1. β-Si3N4(0001) with 6.0 NH2 and 6.0 NH per nm², band of the antisymmetric N-H stretch of weakly hydrogen-bonded NH2 bonded to Si (3 modes per cell) at the reacting site before the step N-H* + Hf(OMe)4 → N-Hf(OMe)3* + MeOH, 1.5 nm² cell: DFT-PBEsol (remark: such values missed their lab check in r2SCAN+rVV10) intensity-weighted average harmonic wavenumber 3509 cm-1
2. vitreous MgSiO₃, reaction Mg-O + H2O → Mg-OH + H-O of one molecule with one Mg-O bond, at one 3.04 Å bond picked as typical, with the attacked Mg bonded to 5 O, and the leaving O to 2 Si at angles of 77° and 149° to the bond, in the product: r²SCAN+rVV10 (remark: a learned potential made the glass; other bonds change too; the attacked bond doesn't fully break) distance between the attacked Mg and the leaving O 2.95 Å, Mg···O separation of the attacked centre and the guest molecule's O 1.97 Å, separation between the incoming molecule's O and the transferred H 3.20 Å, distance d(O–H) between the leaving and transferred atoms 1.00 Å